Simulation summary

At the r²SCAN+SOC level, a mercury substitutional on zinc (HgZn) (next to 12 Zn) in TaZn7 (space group Fm-3m, #225) (1/28 substitution) shows an energy of substitution of 0.45 eV. At the r²SCAN+D3(BJ) level, an indium substitutional on mercury (InHg) (4-fold site) in Hg2TeBr3 (space group P2_1/c, #14) (12.5% In doping) shows a mean distance between the dopant and its 4 nearest neighbours of 2.622 angstrom and a volume change per atom of 3.522 %.